First-principles data

Calculations on monoclinic CSe5Y6(010) in C2/m (5.9 Å thick film) with r2SCAN+SOC (remark: doubtful: it includes the strain energy of another functional's geometry) yield a specific surface energy of 0.89 J m-2.